Crystal  Space group  Case  Method  Remark  Result
aqueous Ge(SiH3)(OH)F-SiH3 + HF reaction (Ge–Si cleavage, SiGe cluster model)  -  3 additional explicit H₂O, etchant at 1 mol L⁻¹, associative reaction path  r2SCAN-D4/SMD//B3LYP-D4  this method missed its lab check; ωB97M-V's barriers for Ge and SiGe are far above those from measured etch rates  overall free-energy barrier ΔG‡ (25 °C, largest climb from the reactants or any earlier minimum) 151.7 kJ/mol; log₁₀(k_TST/s⁻¹) per bond (25 °C, [etchant] = 1 M) -13.8
amorphous mixed oxide of indium, gallium and zinc in the atomic proportions 1:2:1  -  In atom (bonded to 6 O; 3.96 Å from the defect) at interstitial H (charge -1; as H on metal; nearest metals Ga at 1.6 Å, Ga at 1.8 Å, Ga at 2.8 Å, In at 3.0 Å and Ga at 3.2 Å)  r²SCAN  not checked against measurements; a learned potential made the glass; usually not the lowest form at this charge; without the cell's charged background, about 0.2 eV higher per unit of positive charge; with the core hole its sign may differ  initial-state In 1s core-level shift (CLS) from the mean In binding energy in the defect-free film 0.19 eV; initial-state indium 1s core-electron binding energy minus that of the same atom without the defect -0.16 eV
amorphous Ga2O3  -  Ga atom (with a share of the trapped electrons; neighbours O at 1.87, 1.89 and 1.89 Å; nearest metal Ga at 2.41 Å; 3.21 Å from the defect) at interstitial H (charge -1; as a hydroxyl; nearest metals Ga at 2.4 Å, Ga at 2.6 Å, Ga at 2.6 Å, Ga at 2.7 Å and Ga at 2.8 Å)  r²SCAN  not checked against measurements; a learned potential made the glass; metals trap two of the electrons; includes a lasting rearrangement of the glass; without the cell's charged background, about 0.2 eV higher per unit of positive charge; with the core hole its sign may differ  initial-state Ga 1s core-level shift (CLS) from the mean Ga binding energy in the defect-free film -0.36 eV; initial-state gallium 1s core-electron binding energy minus that of the same atom without the defect -0.05 eV
a-Al2O3/a-SiO2 stack  -  O atom (bonded to 2 Si at 1.73 to 1.77 Å and 1 Al at 1.81 Å; 3.3 Å from the defect's centre; 1.4 Å into the amorphous SiO2 from the interface) at an O vacancy with added H (charge +3; 0.6 Å into the amorphous Al2O3 from the interface) in a stack  HSE06 ΔSCF  atoms' shifts narrowly missed their lab check; one small model of the interface; includes a wider rearrangement of the stack; atoms move off their sites; the passivant doesn't stay bonded at the defect  XPS binding-energy shift of O 1s from the same atom's defect-free value 3.85 eV
CH2C(OH)CHCO_ads on rhodium (100)  -  -  detailed balance with unit sticking on RPBE//rev-vdW-DF2  the same calculation in rev-vdW-DF2 missed its lab check on binding energies  log10(kd/s⁻¹) for desorption at 200 °C 2.3; log10(kd/s⁻¹) for desorption at 300 °C 5.4; log10(kd/s⁻¹) for desorption at 400 °C 7.5
crystalline AgCl  Fm-3m  etch reaction AgCl(s) + CO(g) → AgCl(CO)(g)  r2SCAN+rVV10  -  overall reaction energy per removed atom 1.04 eV
heavily Nb-doped ZnO (P6₃mc) at a doping level of 5.9×10²⁰ cm⁻³ (1.39% of Zn replaced)  -  neutral dopants in periodic images, cell of undoped host at r2SCAN, Cs, no SOC  r²SCAN  the same calculation in HSE06 missed its lab check; another form is close in energy, and other methods may prefer it  Fermi energy measured from the top of the valence band 2.415 eV; upward shift of the absorption onset energy 1.319 eV; optical m* for n-type carriers 0.477 m_e; bare plasma energy 1.84 eV
gaseous InMe2(OtBu)  -  name: (tert-butoxo)dimethylindium  binary-encounter-Bethe (BEB) theory on G0W0 levels//ωB97X-D3(BJ)  this method missed its lab check  total electron-impact ionization cross section at the peak 24.9 Å²
second intermediate in the aqueous cleavage of the Ge-N bond of GeF3-NHGe(OH)3 (a cluster model of the oxidised surface of a nitride of Ge) by HF2⁻  -  3 further explicit waters, etchant at 1 mol/L, associative path; at this point: adduct  ωB97M-V/SMD//B3LYP-D4  -  Wiberg bond order (WBO) of the germanium–nitrogen bond to the leaving group 0.80; charge of the central Ge in Knizia's intrinsic atomic orbital scheme 1.81 e; intrinsic atomic orbital (IAO) charge of the departing nitrogen -1.10 e; Wiberg index of the Ge–O bond just formed 0.71
tetragonal SrTiO3(001) (TiO2 termination), clean at the outset, after O→Br exchange of 2.5 O per nm² with 2 Br per O removed  -  reaction O(surface) + 2 HBr(g) → 2 Br(surface) + H2O(g), 1.21 nm² supercell  rev-vdW-DF2//r2SCAN+rVV10  not checked against measurements; a rebuilt layer, which a real surface needn't reach  mean energy of reaction for building up this coverage from zero -1.80 eV; ΔEr averaged over the coverage interval starting at 0.8 nm⁻² and ending at this coverage -1.71 eV
amorphous Si2N2O (NH2: 1.7 nm⁻², OH: 3.4 nm⁻², NH: 3.4 nm⁻²)  -  surface Si atom (bonded to O and N, and to 2 O of the adsorbate; 1.6 Å below the adsorbate-free surface's top heavy atom) beside reacted RuO4 (turned into H2NO4Ru (with NH2 from the slab, on Si)), areal coverage of 0.85 per square nanometer  r2SCAN+rVV10  one small patch, and a learned potential made the glass; the surface is metastable, as it has a lower form; other products may be lower  interatomic distance between bonded Si and O atoms 1.61 Å; interatomic distance between bonded Si and N atoms 1.72 Å; minimum Si–O bond distance to the adsorbed species 1.65 Å; longest Si–O bond length to the adsorbate 1.66 Å
aqueous conversion of [In(H3SiO4)2(H2O)5]⁺ (pentagonal bipyramidal, singlet, ligand bound by 2 O, protonated at O ×6) to [In(H3SiO4)2(H2O)4]⁺ (octahedral, singlet, ligand bound by 2 O, protonated at O ×6)  -  balanced by liquid water; ligand, in any protonation state: silicate  ωB97M-V/SMD//B3LYP-D4 with no outer waters  not checked against measurements  standard Gibbs free energy change at 25 °C -21.1 kJ/mol